[r2SCAN+rVV10] orthorhombic Bi₂InO₆Ti in #38: density of states within about 0.2 eV of the Fermi level = 0.322 states/eV per atom
[GGA-PBE] orthorhombic CHfN₄Nb₃Zr in #44, -3% (001) biaxial strain: density of states within about 0.2 eV of the Fermi level = 0.362 states/eV per atom, energy relative to the unstrained cell = 31.62 meV/atom, mean in-plane stress, positive in tension = -15.35 GPa
[GGA-PBE] RuNbO4 in Cmmm: density of states within about 0.2 eV of the Fermi level = 0.570 states/eV per atom, spin polarisation near the Fermi level = -44.65 %, largest spin moment on one atom = 0.799 μB
[optB88-vdW] hexagonal ReSe₄Ta in #187, under 1.5 GPa: density of states within about 0.2 eV of the Fermi level = 0.773 states/eV per atom
[DFT-LDA] L12 Pd₃Sc: density of states within about 0.2 eV of the Fermi level = 0.664 states/eV per atom, mean Fermi velocity = 3.650 10⁵ m/s
[GGA-PBEsol] orthorhombic C₄Hf₂MoNb in #35, with the lattice vectors of NbW₂MoC₄: density of states within about 0.2 eV of the Fermi level = 0.595 states/eV per atom
[GGA-PBEsol] orthorhombic Mo₂PdPt₃ in #25, -1% (001) biaxial strain: density of states within about 0.2 eV of the Fermi level = 0.597 states/eV per atom, energy relative to the unstrained cell = 5.804 meV/atom, mean in-plane stress, positive in tension = -6.130 GPa
[PBEsol+D3] orthorhombic InSb in #59, -2.25% strain applied along the [100] axis: density of states within about 0.2 eV of the Fermi level = 0.417 states/eV per atom
[GGA-PBEsol] tetragonal Al₂GaMn₂Pb in #99: density of states within about 0.2 eV of the Fermi level = 0.395 states/eV per atom, spin polarisation near the Fermi level = -17.44 %, largest spin moment on one atom = 2.113 μB
[r2SCAN meta-GGA] trigonal C₂SiW in #156, +0.5% strain applied along the [112̄0] axis: density of states within about 0.2 eV of the Fermi level = 0.342 states/eV per atom
[r2SCAN meta-GGA] tetragonal LaNiSi in #109: density of states within about 0.2 eV of the Fermi level = 0.736 states/eV per atom
[DFT-LDA] orthorhombic AsBiGaIn in #25, +1.2% (100) biaxial strain: density of states within about 0.2 eV of the Fermi level = 0.147 states/eV per atom